lone Zr ad-atom directly on MgO(100), with no layer in between / r2SCAN+rVV10 (remark: functionals disagree on its spin) / distance to the nearest O atom (at its lowest site): 1.95 Å / height above the clean surface's outermost atom (at its lowest site): 2.24 Å / Bader charge (at its lowest site): 0.00 e / magnitude of its Hirshfeld spin moment (at its lowest site): 0.00 μB